[r²SCAN] tetragonal InTaTi2 in #123: 3d orbital population per Ti atom (occupied states) = 2.9, normalized first moment of the occupied Ti 3d projected density of states about EF = -1.25 eV, 5d orbital population per Ta atom (occupied states) = 4.1, normalized first moment of the occupied Ta 5d projected density of states about EF = -1.42 eV, 5s orbital population per In atom (occupied states) = 1.2, normalized first moment of the occupied In 5s projected density of states about EF = -6.04 eV
[r²SCAN] hexagonal Fe3Mn3Ge2 in #187: 3d orbital population per Mn atom (occupied states) = 5.7, normalized first moment of the occupied Mn 3d projected density of states about EF = -2.86 eV, 3d orbital population per Fe atom (occupied states) = 6.8, normalized first moment of the occupied Fe 3d projected density of states about EF = -2.72 eV, 4s orbital population per Ge atom (occupied states) = 1.5, normalized first moment of the occupied Ge 4s projected density of states about EF = -9.74 eV
[r²SCAN+rVV10] RbLiThCl6 in P-31c: 4p orbital population per Rb atom (occupied states) = 6.0, mean energy of the filled rubidium 4p states measured from the valence band edge = -7.91 eV, 6d orbital population per Th atom (occupied states) = 2.0, 5f orbital population per Th atom (occupied states) = 0.6, mean energy of the filled thorium 5f states measured from the valence band edge = -0.53 eV, 3p orbital population per Cl atom (occupied states) = 5.5
[r²SCAN+rVV10] rhombohedral HfAg3Y3Se8 in #166: 4d orbital population per Ag atom (occupied states) = 9.9, mean energy of the filled silver 4d states measured from the valence band edge = -3.09 eV, 4d orbital population per Y atom (occupied states) = 1.8, 5d orbital population per Hf atom (occupied states) = 2.5, 4p orbital population per Se atom (occupied states) = 4.7, mean energy of the filled selenium 4p states measured from the valence band edge = -2.54 eV
[r²SCAN] monoclinic Pd2Mg3Y2 in #12: 4d orbital population per Y atom (occupied states) = 2.2, normalized first moment of the occupied Y 4d projected density of states about EF = -1.96 eV, 4d orbital population per Pd atom (occupied states) = 9.4, normalized first moment of the occupied Pd 4d projected density of states about EF = -3.46 eV
[r²SCAN] PbTaS2 in P63/mmc: 6s orbital population per Pb atom (occupied states) = 1.8, normalized first moment of the occupied Pb 6s projected density of states about EF = -8.23 eV, 6p orbital population per Pb atom (occupied states) = 2.0, 5d orbital population per Ta atom (occupied states) = 4.0, 3p orbital population per S atom (occupied states) = 4.5, normalized first moment of the occupied S 3p projected density of states about EF = -3.97 eV
[r²SCAN] Ni3Pt4In in Pmma: 3d orbital population per Ni atom (occupied states) = 8.7, normalized first moment of the occupied Ni 3d projected density of states about EF = -1.97 eV, 5d orbital population per Pt atom (occupied states) = 9.0, normalized first moment of the occupied Pt 5d projected density of states about EF = -3.44 eV, 5s orbital population per In atom (occupied states) = 1.2, normalized first moment of the occupied In 5s projected density of states about EF = -7.09 eV
[r²SCAN] trigonal Zn2PbF6 in #162: 6s orbital population per Pb atom (occupied states) = 1.9, mean energy of the filled lead 6s states measured from the valence band edge = -4.52 eV, 6p orbital population per Pb atom (occupied states) = 0.6, mean energy of the filled lead 6p states measured from the valence band edge = -3.59 eV, 3d orbital population per Zn atom (occupied states) = 10, mean energy of the filled zinc 3d states measured from the valence band edge = -3.43 eV
[r²SCAN+rVV10] CsEuAsS3 in P21/c: 5p orbital population per Cs atom (occupied states) = 6.0, mean energy of the filled cesium 5p states measured from the valence band edge = -9.83 eV, 5d orbital population per Eu atom (occupied states) = 1.3, 4f orbital population per Eu atom (occupied states) = 6.9, mean energy of the filled europium 4f states measured from the valence band edge = -0.11 eV, 4s orbital population per As atom (occupied states) = 1.7
[r²SCAN+rVV10] KGdCl4 in P-1: 3p orbital population per K atom (occupied states) = 6.0, mean energy of the filled potassium 3p states measured from the valence band edge = -11.07 eV, 5d orbital population per Gd atom (occupied states) = 1.6, 4f orbital population per Gd atom (occupied states) = 7.1, mean energy of the filled gadolinium 4f states measured from the valence band edge = -3.20 eV, 3p orbital population per Cl atom (occupied states) = 5.5
[r²SCAN+rVV10] orthorhombic AmIBr in #62: 6d orbital population per Am atom (occupied states) = 1.4, 5f orbital population per Am atom (occupied states) = 7.0, mean energy of the filled americium 5f states measured from the valence band edge = -0.20 eV, 5p orbital population per I atom (occupied states) = 5.2, mean energy of the filled iodine 5p states measured from the valence band edge = -3.85 eV, 4p orbital population per Br atom (occupied states) = 5.3
[r²SCAN+rVV10] monoclinic PbGe2Cl6 in #15: 6s orbital population per Pb atom (occupied states) = 1.9, mean energy of the filled lead 6s states measured from the valence band edge = -6.08 eV, 6p orbital population per Pb atom (occupied states) = 1.3, 4s orbital population per Ge atom (occupied states) = 1.9, mean energy of the filled germanium 4s states measured from the valence band edge = -5.51 eV, 4p orbital population per Ge atom (occupied states) = 1.6